Calculations on the point defect Ir_Mg in MgZnO2 (#26) (an ordered alloy) with r2SCAN meta-GGA yield a distance from the Ir atom to its nearest neighbour, O (charge 0) of 2.07 Å and a displacement of the Ir atom from the lattice site (charge 0) of 0.39 Å.